compound	case	functional	remark	nearest Si neighbor distance of the Mn solute [Å]	nearest Ti neighbor distance of the Mn solute [Å]	nearest Ta neighbor distance of the Mn solute [Å]	Bader charge of the manganese solute [e]	Hirshfeld magnetic moment of the Mn solute [μB]	manganese solute atomic volume from Voronoi analysis [Å³]
Mn substituting for Si at the coincidence interface of C54 TiSi2(001) with Ta-terminated WC-type TaN(0001)	most stable site, one solute atom per 1.38 nm², matched at 7:19 surface cells, rotated by 4.2°, TaN strained by -1.2% and -1.8%, with a the shortest axis and c the longest	r2SCAN meta-GGA	an idealized interface, with no sites tried inside the TaN; the host has moments that may be an artifact	2.30	2.58	2.78	-0.19	1.87	13.2